* LaNi4P12 (space group Im-3): r2SCAN meta-GGA (remark: metallic, and in good metals electrons carry most of the heat) bulk over shear modulus 1.62, longitudinal sound speed 6.78 km/s, transverse sound speed 3.95 km/s, mean sound speed 4.38 km/s, Debye temperature 534 K, minimum lattice thermal conductivity 1.4 W/(m K)
* Au2SbP2 (space group C2/m): r2SCAN meta-GGA (remark: metallic, and in good metals electrons carry most of the heat) bulk over shear modulus 2.51, longitudinal sound speed 3.78 km/s, transverse sound speed 1.93 km/s, mean sound speed 2.16 km/s, Debye temperature 231 K, minimum lattice thermal conductivity 0.55 W/(m K)
* LaNi9Si2 (space group I41/amd): r2SCAN meta-GGA (remark: metallic, and in good metals electrons carry most of the heat) bulk over shear modulus 2.22, longitudinal sound speed 5.94 km/s, transverse sound speed 3.15 km/s, mean sound speed 3.52 km/s, Debye temperature 454 K, minimum lattice thermal conductivity 1.3 W/(m K)
* La8AuAl2 (space group C2/m): r2SCAN meta-GGA (remark: metallic, and in good metals electrons carry most of the heat) bulk over shear modulus 2.57, longitudinal sound speed 2.98 km/s, transverse sound speed 1.51 km/s, mean sound speed 1.69 km/s, Debye temperature 159 K, minimum lattice thermal conductivity 0.33 W/(m K)